r2SCAN gives an H atom (neighbours In at 1.83 Å (which has 5 O), Zn at 2.02 Å (4 O), In at 2.17 Å (4 O); nearest O at 2.31 and 2.62 Å) at interstitial H (charge -1; as H on metal; nearest metals In at 1.8 Å, Zn at 2.0 Å, In at 2.2 Å, In at 2.7 Å and Zn at 2.8 Å) in am-InGaZnO$_4$ (remark: such values missed their lab check, which had only other elements; a learned potential made the glass; usually not the lowest form at this charge) a quadrupole coupling C_Q of ²H of 0.050 MHz and a field-gradient asymmetry η of 0.28.
HSE06 on r2SCAN geometries gives an H atom (neighbours Ga at 1.74 Å (which has 4 O), Ga at 1.78 Å (4 O); nearest O at 2.50 and 2.57 Å) at an O vacancy holding two H (charge +2; as one H on metal and a hydroxyl; the missing O was bonded to 3 Ga; nearest metals Ga at 1.6 Å, Ga at 2.0 Å, Ga at 2.7 Å, Ga at 3.4 Å and Ga at 3.4 Å) in Ga-Zn-O in the amorphous phase (Ga:Zn at. ratio 2:1) (remark: such values missed their lab check, which had only other elements; a learned potential made the glass; includes a lasting rearrangement of the glass) a quadrupole coupling C_Q of ²H of 0.066 MHz and a field-gradient asymmetry η of 0.22.
r2SCAN gives an H atom (neighbours In at 1.88 Å (which has 5 O), In at 2.06 Å (6 O); nearest O at 2.44 and 2.46 Å) at interstitial H (charge -1; as H on metal; nearest metals In at 1.9 Å, In at 2.1 Å, Ga at 2.2 Å, Zn at 3.0 Å and Zn at 3.1 Å) in amorphous In-Ga-Zn oxide (In:Ga:Zn = 5:1:3) (remark: such values missed their lab check, which had only other elements; a learned potential made the glass; usually not the lowest form at this charge) a quadrupole coupling C_Q of ²H of 0.030 MHz and a field-gradient asymmetry η of 0.52.
r2SCAN gives an H atom (neighbours In at 1.70 Å (which has 5 O), Ga at 1.88 Å (4 O); nearest O at 2.11 and 2.61 Å) at interstitial H (charge -1; as H on metal; nearest metals In at 1.7 Å, Ga at 1.9 Å, Zn at 2.9 Å, Ga at 3.0 Å and Ga at 3.2 Å) in amorphous In-Ga-Zn oxide (In:Ga:Zn = 3:1:2) (remark: such values missed their lab check, which had only other elements; a learned potential made the glass; usually not the lowest form at this charge) a quadrupole coupling C_Q of ²H of 0.075 MHz and a field-gradient asymmetry η of 0.17.